Within DFT (r2SCAN), a free-standing 1.81 nm thick (110) film of MoSi2 (I4/mmm) (8 atomic layers, with 5.6 H atoms/nm² adsorbed in an ordered layer on the top face, 300 K, current along [1-1-1]) (remark: not checked against measurements) is found to have a ballistic conductance per width (Fermi level shifted by -0.2 eV) of 7.59 G₀/nm, a ballistic conductance per width (Fermi level shifted by -0.1 eV) of 5.99 G₀/nm, a ballistic conductance per width (Fermi level shifted by +0.1 eV) of 5.82 G₀/nm and a ballistic conductance per width (Fermi level shifted by +0.2 eV) of 6.08 G₀/nm.

Within RPBE on r2SCAN geometries, Hf replacing Rh at the coherent twin interface with (111) twin plane in Rh (Fm-3m, no. 225) (remark: not checked against measurements) is found to have a segregation energy (on the site nearest the fault plane, negative if bound) of -0.039 eV and a segregation energy (on the lowest site near the fault, negative if bound) of -0.113 eV.

Within PBE0-D3(BJ)//ωB97X-D3(BJ), the gas-phase electron–SnF(NH₂)₃ collision process yielding the Sn(NH₂)₃⁺ fragment ion, a neutral F atom and 2 free electrons (remark: not checked against measurements; a structure keeps a stray imaginary mode) is found to have a thermochemical threshold energy at 0 K of 11.45 eV.

Within HSE06 on r2SCAN geometries, Li_i in a-SiCN:H ([H] = 39 at.%) (charge q = +1, average of all cells) (remark: not checked against measurements; the glass is a bond-switching model) is found to have a barrier to migrate 10 Å from its lowest site of 1.14 eV.

OH⁻ attack on an In(OH)₂(H₂O)-OIn(OH)₂(H₂O) cluster representing In₂O₃ with In–O bond rupture in aqueous medium (hydrolysis reaction, 3 additional explicit waters, etchant concentration 1 mol/L) was studied in r2SCAN-D4/SMD//B3LYP-D4 (remark: this method missed its lab check; includes the metal's uptake of water; the metal may hold too few waters; forms with a further bridge, which can be much lower, were left out), where its Gibbs energy of the reactant complex relative to the separated reactants (25 °C) equals -70.6 kJ/mol, its Gibbs energy of the transition state relative to the separated reactants (In-O breaks, 25 °C) equals -44.2 kJ/mol and its Gibbs energy of the product complex relative to the separated reactants (25 °C) equals -47.8 kJ/mol.

The removal of one surface atom as GeH4(g) on initially bare Ge(100), with buckled dimers (p(2×2)), after adsorbing 9.4 H per nm² (1.28 nm² cell) was studied in rev-vdW-DF2//r2SCAN+rVV10 (remark: not checked against measurements; a rebuilt layer, which a real surface needn't reach; an upper bound), where its removal energy (at the easiest site found, with any ligands taken from the surface) equals 2.95 eV.

Within scalar-relativistic ωB97M-V, an isolated system of one neutral titanium atom and one neutral cadmium atom (lowest electronic state found, relative to the separated-atom limit) (remark: not checked against measurements) is found to have an interaction energy (0.3 Å apart) of 7057.4 eV, an interaction energy (0.35 Å apart) of 4748.3 eV, an interaction energy (0.4 Å apart) of 3325.1 eV, an interaction energy (0.45 Å apart) of 2400.7 eV, an interaction energy (0.5 Å apart) of 1782.1 eV and an interaction energy (0.6 Å apart) of 1013.9 eV.

Ti_Si–V_Si defect complex in Ti₅Si₃ (P6₃/mcm, no. 193) was studied in DFT (r2SCAN) (remark: this method missed its lab check on diffusion in compounds; a lower path may exist; uses lower magnetic states in which it wasn't relaxed), where its migration barrier (in the basal plane) equals 3.47 eV, its activation energy of diffusion, formation plus migration (in the basal plane, stoichiometric crystal at 300 °C) equals 6.93 eV and its migration barrier counted from the lowest metastable state on its path (in the basal plane) equals 3.42 eV.

Within r2SCAN+rVV10, an unsupported 6-cation-layer ZrO₂ (010) slab cleaved from the monoclinic P21/c phase (with 2 adsorbed NH₃ per face in a 27 Å² surface unit cell) (remark: not checked against measurements) is found to have a change from the bulk in the spacing between cation layers 1 and 2 (counted from the surface, mean of both faces) of 0.0 %, a change from the bulk in the spacing between cation layers 2 and 3 (counted from the surface, mean of both faces) of 0.3 % and a change from the bulk in the spacing between cation layers 3 and 4 (counted from the surface, mean of both faces) of -0.1 %.

an isolated system of one neutral nickel atom and one neutral zirconium atom (lowest electronic state found, unrestricted calculation) was studied in scalar-relativistic r2SCAN, where its net number of unpaired spins (0.6 Å apart) equals 4, its net number of unpaired spins (0.7 Å apart) equals 2, its net number of unpaired spins (0.8 Å apart) equals 2, its net number of unpaired spins (0.9 Å apart) equals 2, its net number of unpaired spins (1 Å apart) equals 2 and its net number of unpaired spins (1.3 Å apart) equals 2.

A Ta atom occupying a Sn lattice site in cassiterite (SnO₂) (using elemental reference phases for the atomic chemical potentials) was studied in rev-vdW-DF2 with HSE06 band edges (remark: not checked against measurements), where its formation energy with Fermi level in mid gap equals -5.19 eV and its most stable charge with Fermi level in mid gap equals 1 e.

the gas-phase dissociative electron attachment e⁻ + TeMe(SMe) → TeMe⁻ + SMe was studied in r2SCAN-D4//ωB97X-D3(BJ) (remark: not checked against measurements), where its thermochemical threshold energy at 0 K equals 0.48 eV.

the electron-induced heterolytic cleavage GeCl₂I₂ → GeCl₂I⁺ + I⁻ in the gas phase was studied in PBE0-D3(BJ)//ωB97X-D3(BJ) (remark: not checked against measurements), where its thermochemical threshold energy at 0 K equals 7.63 eV.

the reaction Zr(MeCp)* → Zr* + (MeCp)* on Si-terminated ZrSi2(021) (axes c < a < b) was studied in RPBE//rev-vdW-DF2 (remark: this method puts whole depositions too far uphill), where its reaction energy (each species adsorbed separately) equals 2.10 eV.

A Ga atom (bonded to 5 O; 3.92 Å from the defect) at interstitial H (charge -1; as a hydroxyl; nearest metals Ga at 2.4 Å, Ga at 2.5 Å, Ga at 2.5 Å, Ga at 2.6 Å and Ga at 2.9 Å) in amorphous Ga₂O₃ was studied in HSE06 on r2SCAN geometries (remark: such values missed their lab check; a learned potential made the glass; metals trap two of the electrons, and in HSE06 such forms are almost never as stable as charge +1; the sign means little, as η is near 1), where its quadrupole coupling C_Q of ⁷¹Ga equals -14.7 MHz.

the triply charged cation [Ru(NH₃)(H₂O)₅]³⁺ in water (octahedral, S = 1/2) was studied in B3LYP-D4/C-PCM with 12 explicit outer waters, where its mean bond length from Ru to ammonia equals 2.086 Å, its mean bond length from Ru to water equals 2.061 Å, its number of hydrogen bonds donated to the outer waters equals 11 and its number of hydrogen bonds accepted from the outer waters equals 1.

Within harmonic transition-state theory on rev-vdW-DF2, the reaction SiCl3CH2CHCH2* → CH2CHCH2* + SiCl3* on Si-terminated PtSi(011) (axes b < a < c) (remark: this method missed its lab check on barriers; a lower path, on which other bonds change too, may exist) is found to have a log10 of the forward rate constant in s⁻¹ (200 °C) of -2.2, a log10 of the forward rate constant in s⁻¹ (300 °C) of 0.5, a log10 of the forward rate constant in s⁻¹ (400 °C) of 2.5, a log10 of the backward rate constant in s⁻¹ (300 °C, per site at unit coverages) of -3.8 and a log10 of the reaction probability per collision from the gas (300 °C) of -3.7.

Within ωB97M-V//ωB97X-D3(BJ), gaseous OsMe2⁻ (quartet, anion of: dimethylosmium) is found to have an electronic energy of the doublet relative to the quartet of 0.37 eV.

the gas-phase formation of WHCl₄ and SiH₃SiH₂Cl from WCl₅ and Si₂H₆ via ligand exchange was studied in PBE0-D3(BJ)//ωB97X-D3(BJ) (remark: not checked against measurements; strong spin-orbit coupling is left out), where its reaction enthalpy at 298 K equals -0.2 kJ/mol.

P penetration into Ru(0001) (1.7 P atoms/nm², from its most stable site on the surface to that 2.15 to 4.3 Å deep) was studied in rev-vdW-DF2 (remark: not checked against measurements; the highest saddle was missed, so the barrier is only a lower bound; the saddle leads to a state with a displaced host atom), where its rate prefactor (300 °C) equals 4.4e+12 s⁻¹.

polar orthorhombic (Pca21) Hf0.5Zr0.5O2 with uncompensated vacancies on 3.12% of the O sites ((111) film at -2% biaxial strain, one quasi-random Hf16Zr16O62 cell, single domain, axis 1 the long one and 3 along the polarization as counted from fluorite) was studied in DFT (LDA) (remark: not checked against measurements), where its elastic constant C11 equals 437 GPa, its elastic constant C22 equals 398 GPa, its elastic constant C33 equals 325 GPa, its elastic constant C23 equals 134 GPa, its elastic constant C13 equals 143 GPa and its elastic constant C12 equals 197 GPa.

Within RPBE ΔSCF on r2SCAN+rVV10 geometries, an O atom (bonded to C and Hf; accepting an H bond from O; one of 4 alike) of intact adsorbed Hf(OMe)4 on O/TiN(111) (1 ML in bulk-continuation N sites, 1/3 of the O present as OH) (at a coverage of 1.08/nm²) (remark: not checked against measurements; an idealized termination; the hole is probably overscreened in this small cell) is found to have a core-level O 1s binding-energy shift (relative to O bonded to C and Hf in gaseous Hf(OMe)4, after adding the adsorbate-free surface's work function) of -0.75 eV.

Within rev-vdW-DF2//r2SCAN+rVV10, the reaction [C2H3O2]* + RuCp2 → C5H5* + [C2H3O2]Ru(C5H5) (RuCp2 = bis(cyclopentadienyl)ruthenium) at a full inhibitor layer of acetic acid (bound by AcOH + OH* → C2H3O2* + H2O; 3.4 per nm²), less one molecule per cell, on non-crystalline SiO₂ with 4.1 surface OH groups per square nanometer (cell footprint 1.45 nm²) (remark: not checked against measurements; one patch of a glass that a learned potential made; the slab has a lower form) is found to have a reaction energy (from the separated reactants to the adsorbed products) of 1.32 eV and a reaction energy (from the separated reactants to the separated products) of 2.77 eV.

Li replacing Al at the coherent twin interface with (111) twin plane in Al (Fm-3m, no. 225) was studied in r2SCAN (VASP) (remark: this method missed its lab check; no larger than its uncertainty), where its change in the fault energy per 1% of sites (estimated for a dilute random solution) equals -0.1 mJ/m².